Calculated properties

RaSrCdSb2 (#36), (010) slab, 9.4 Å film by PET-MAD-S 1.6 (machine-learned potential) -> surface energy 0.51 J/m2
VW8 (I4/mmm), (100) surface, 18.8 Å film by hybrid DFT (HSE06) (remark: doubtful: it includes the strain energy of another functional's geometry) -> surface energy 4.54 J/m2
Fe2Co (#139), (110) slab, 5.9 Å film by SevenNet-l3i5 (machine-learned potential) -> surface energy 3.10 J/m2
InAl5As6 (#5), (100) slab, 18.3 Å film by HSEsol (remark: doubtful: it includes the strain energy of another functional's geometry) -> surface energy 0.88 J/m2
W2TiVO8 (#44), (100) slab, 10.1 Å film by DFT (PBEsol) -> surface energy 0.94 J/m2
MgTlO6I (#149), (11-20) slab, 5.2 Å film by optPBE-vdW (remark: doubtful: it includes the strain energy of another functional's geometry) -> surface energy 1.02 J/m2
Sc3HfPd4 (#166), (11-20) slab, 4.6 Å film by hybrid DFT (HSE06) (remark: doubtful: it includes the strain energy of another functional's geometry) -> surface energy 1.29 J/m2
IrNi3B2 (#12), (110) slab, 10.1 Å film by SevenNet-l3i5 (machine-learned potential) -> surface energy 2.39 J/m2
La3In2Ga2 (#12), (010) slab, 8.3 Å film by optB88-vdW (remark: doubtful: it includes the strain energy of another functional's geometry) -> surface energy 1.03 J/m2
TaRu5Si4 (#123), (101) slab, 11.4 Å film by SG4 (remark: doubtful: it includes the strain energy of another functional's geometry) -> surface energy 3.20 J/m2
SrScPd2Al (I-4m2), (100) surface, 8.5 Å film by MACE-MPA-0 (machine-learned potential) -> surface energy 0.93 J/m2
Ba2Zn (I4/mcm), (101) surface, 11.0 Å film by SevenNet-l3i5 (machine-learned potential) -> surface energy 0.19 J/m2
polonium (Po) (#221), (311) slab, 8.0 Å film by HSE12 (remark: doubtful: it includes the strain energy of another functional's geometry) -> surface energy 0.17 J/m2
ordered InAs0.4Sb0.6 (#44), (010) slab, 11.2 Å film by rMS-RPBEl (remark: doubtful: it includes the strain energy of another functional's geometry) -> surface energy 0.32 J/m2
ordered W0.6Mo0.4Ge0.4Si1.6 (#12), (001) slab, 11.4 Å film by hybrid DFT (HSE06) (remark: doubtful: it includes the strain energy of another functional's geometry) -> surface energy 2.55 J/m2
Au3Cu (#194), (0001) slab, 11.7 Å film by r2SCAN+SOC (remark: doubtful: it includes the strain energy of another functional's geometry) -> surface energy 0.95 J/m2
ordered In0.6Ga0.4As0.2Sb0.8 (#8), (010) slab, 6.7 Å film by PBEsol+D3(BJ) (remark: doubtful: it includes the strain energy of another functional's geometry) -> surface energy 0.78 J/m2
AgCuAl2Se4 (#121), (100) slab, 11.2 Å film by r2SCAN+D3(BJ) (remark: doubtful: it includes the strain energy of another functional's geometry) -> surface energy 1.13 J/m2
LaPtRhGe2 (#129), (100) slab, 6.4 Å film by hybrid DFT (HSE06) (remark: doubtful: it includes the strain energy of another functional's geometry) -> surface energy 1.42 J/m2
InAlAsSb (Pmmn), (100) surface, 7.5 Å film by DFT-LDA (remark: doubtful: it includes the strain energy of another functional's geometry) -> surface energy 0.57 J/m2
Y6AsSe5 (#12), (010) slab, 12.1 Å film by PET-OMAD-S (machine-learned potential) -> surface energy 0.87 J/m2
W7Ag (#65), (010) slab, 11.1 Å film by MACE-MPA-0 (machine-learned potential) -> surface energy 2.74 J/m2
Mg2Sc2Co (#139), (101) slab, 12.3 Å film by DFT (PBEsol) -> surface energy 1.31 J/m2
BaSrAgBi (F-43m), (110) surface, 11.5 Å film by GAM (remark: doubtful: it includes the strain energy of another functional's geometry) -> surface energy 0.39 J/m2
rocksalt plutonium monoantimonide, (001) slab, 9.2 Å film by HSEsol (remark: doubtful: it includes the strain energy of another functional's geometry) -> surface energy 0.00 J/m2
Mn2Ga2Sn (P-3m1), (0001) surface, 5.0 Å film by optPBE-vdW -> surface energy 1.20 J/m2
Pb3Sn2SSe4 (I4/mmm), (100) surface, 4.2 Å film by hybrid DFT (HSE06) (remark: doubtful: it includes the strain energy of another functional's geometry) -> surface energy 0.14 J/m2
KTl2Br3 (#71), (010) slab, 16.4 Å film by mBEEF (remark: doubtful: it includes the strain energy of another functional's geometry) -> surface energy 0.11 J/m2
NbPtCu (#187), (11-20) slab, 10.8 Å film by hybrid DFT (HSE06) (remark: doubtful: it includes the strain energy of another functional's geometry) -> surface energy 2.37 J/m2
Pd3Au3Cu2 (#71), (100) slab, 9.8 Å film by DFT (PBEsol) -> surface energy 1.72 J/m2
Ti2Mo3 (#12), (100) slab, 6.3 Å film by r2SCAN+rVV10 (remark: doubtful: it includes the strain energy of another functional's geometry) -> surface energy 2.76 J/m2
CaMgF4 (#15), (110) slab, 9.6 Å film by DFT (r2SCAN) -> surface energy 0.76 J/m2